Compound  Space group  Method  Density ρ [g/cc]  Formation energy ΔE_cp relative to the most competing phases [meV/atom]  Cohesive energy E_c [eV per atom]
RbSbZn  P-6m2, #187  r2SCAN+rVV10  4.58  5  2.26